Computed values

With DFT (r2SCAN), we obtain for the lanthanum nickel platinum arsenide La2NiPt3As4 (space group No. 115) a reflectance (450 nm) of 45 %, a reflectance (550 nm) of 46 %, a reflectance (633 nm) of 46 % and a reflectance (650 nm) of 46 %.
Calculations on intermetallic BaCaAu2 (space group No. 38) with DFT (r2SCAN) yield a reflectance (450 nm) of 34 %, a reflectance (550 nm) of 32 %, a reflectance (633 nm) of 51 % and a reflectance (650 nm) of 52 %.
Calculations on intermetallic Sc2TiZn6 (space group No. 191) with DFT (r2SCAN) yield a reflectance (450 nm) of 44 %, a reflectance (550 nm) of 50 %, a reflectance (633 nm) of 56 % and a reflectance (650 nm) of 56 %.
Calculations on intermetallic Y4TiIr5 (space group No. 123) with DFT (r2SCAN) yield a reflectance (450 nm) of 41 %, a reflectance (550 nm) of 48 %, a reflectance (633 nm) of 56 % and a reflectance (650 nm) of 57 %.